ordered Sn0.4Ge0.2Si0.4 in Imm2, No. 44, ε = +2.4% along [100], all other strain components zero
functional: DFT-LDA
density of states within about 0.2 eV of the Fermi level: 0.048 states/eV per atom
energy relative to the unstrained cell: 5.507 meV/atom
uniaxial stress, positive in tension: 2.848 GPa

NaCl-type ZrAs, under biaxial strain of +1.5% in the (001) plane, other dimensions fixed
functional: DFT (PBEsol)
density of states within about 0.2 eV of the Fermi level: 0.516 states/eV per atom
mean Fermi velocity: 7.139 10⁵ m/s
mean in-plane stress, positive in tension: 4.750 GPa

PdPtNi6 in P4/mmm, No. 123, under +2.25% shear between [001] and [110]
functional: DFT (PBEsol)
density of states within about 0.2 eV of the Fermi level: 1.577 states/eV per atom
spin polarisation near the Fermi level: -68.56 %
largest spin moment on one atom: 0.771 μB
energy relative to the unstrained cell: 2.557 meV/atom
shear stress: 3.133 GPa

InBPAs in P3m1, -0.8% biaxial strain in the (10-10) plane
functional: RPBE
density of states within about 0.2 eV of the Fermi level: 0.047 states/eV per atom

ordered Ta0.5Nb0.5 in Cmmm, No. 65, lattice parameters set to TaW values
functional: PBE+SOC
density of states within about 0.2 eV of the Fermi level: 1.346 states/eV per atom
mean Fermi velocity: 5.405 10⁵ m/s

Hf3Co3Ge2Si in P-6
functional: r2SCAN meta-GGA
density of states within about 0.2 eV of the Fermi level: 0.475 states/eV per atom
spin polarisation near the Fermi level: 16.48 %

Hf3MoN2 in Imm2, No. 44
functional: DFT (PBE)
density of states within about 0.2 eV of the Fermi level: 0.513 states/eV per atom

CoNiB in Fmmm, -3.6% biaxial strain in the (100) plane, other dimensions held
functional: DFT (PBEsol)
density of states within about 0.2 eV of the Fermi level: 0.742 states/eV per atom
spin polarisation near the Fermi level: -8.16 %
largest spin moment on one atom: 0.395 μB
energy relative to the unstrained cell: 53.53 meV/atom
mean in-plane stress, positive in tension: -31.16 GPa

A15 Mo3Os in Pm-3n, No. 223
functional: r2SCAN meta-GGA
density of states within about 0.2 eV of the Fermi level: 0.966 states/eV per atom

cubic LaCoO3 in Pm-3m, No. 221, P = 2.5 GPa
functional: DFT-LDA
remark: doubtful: the result may owe much to the strain of another method's geometry
density of states within about 0.2 eV of the Fermi level: 0.866 states/eV per atom
spin polarisation near the Fermi level: -80.52 %
largest spin moment on one atom: 1.284 μB

ordered W0.5Mo0.5Te2, freestanding sheet
functional: rev-vdW-DF2
density of states within about 0.2 eV of the Fermi level: 0.160 states/eV per atom

ZrMoN2 in P-3m1
functional: DFT (PBEsol)
density of states within about 0.2 eV of the Fermi level: 0.300 states/eV per atom
mean Fermi velocity: 3.694 10⁵ m/s